Computed values

When the etch step (*Si)GeF3 + HF(g) → *SiH + GeF4(g) (HF breaking the last Ge-Si back bond) on hydrogen-terminated silicon (111) with one Si-H bond per top-layer atom (1.15 nm² surface cell) is calculated with HSE06-D3(BJ)//r2SCAN+rVV10 with a CCSD(T) cluster correction (remark: not checked against measurements), the energy of adsorption before reaction (negative = favourable) is -0.28 eV, the net energy change from isolated reactants to isolated products is 0.34 eV, the reaction energy from separated reactants to adsorbed products is 0.15 eV and the energy required to desorb the volatile reaction product is 0.19 eV. When the ligand transfer F* + SiCl3(CH3) → Cl* + SiFCl2(CH3), which hands Cl to a top Si atom (originally bonded to 3 O and 1 F) on α-cristobalite SiO2(101) with 4.9 F per nm² (1.63 nm² cell) is calculated with ωB97M-V//r2SCAN+rVV10 (remark: not checked against measurements), the adsorption energy of the reactant in the initial state, negative when bound is -0.40 eV, the energy of reaction between the separated reactants and the separated products is 0.00 eV, the reaction energy from the separated reactants to the adsorbed products, before desorption is -0.30 eV and the desorption energy of the gaseous reaction product is 0.30 eV.